{"compound": "trigonal ZnAs₂ (zinc diarsenide)", "space_group": "No. 164", "method": "optPBE-vdW", "remark": "doubtful", "average DOS within approximately ±0.4 eV of the Fermi level [states/eV per atom]": 0.400}
{"compound": "CaSnP2O8", "space_group": "C2/m", "method": "PBEsol", "remark": "without LO-TO splitting", "top zone-centre optical mode [1/cm]": 1191}
{"compound": "K2CdSiSe4", "space_group": "I-42m", "method": "PET-OMAD-S (machine-learned potential)", "remark": "doubtful: the cell is unstable against strain in DFT", "C11 [GPa]": 32.07, "C12 [GPa]": 29.09, "C13 [GPa]": 21.29, "C33 [GPa]": 62.99, "C44 [GPa]": -21.78}
{"compound": "tetragonal MnPtCu₂", "space_group": "No. 139", "system": "under uniaxial strain of +4.5% in the [110] direction, other dimensions fixed", "method": "r2SCAN", "lowest zone-centre optic mode frequency (negative when imaginary) [1/cm]": 132.8}